Formula  Case  Method  Remark  Hf 4f7/2 core-level binding energy (CLBE, from the surface's pre-adsorption vacuum level, aligned to one measured peak) [eV]
aminated m-HfO<sub>2</sub>(001) with 3.8 bridging NH<sub>2</sub>/nm² and 3.8 bridging OH/nm²  surface Hf atom (bonded to 5 O and N, and to O of the adsorbate; 1.3 Å below the adsorbate-free surface's top heavy atom) beside intact adsorbed H2O2, surface coverage 0.95 nm⁻²  PBEsol ΔSCF on r²SCAN+rVV10 geometries  its lab check passed, but had no case like this; the surface is metastable, as it has a lower form; its calibration, in a metal, may not carry over; less sure for a transition metal in a compound  20.25